BaSrUNiO6 (F-43m); r²SCAN (remark: doubtful: the cell and its end members may not have kept one structure); formation energy referenced to the Fm-3m phases of Ba2UNiO6 and Sr2UNiO6: 4.843 meV/atom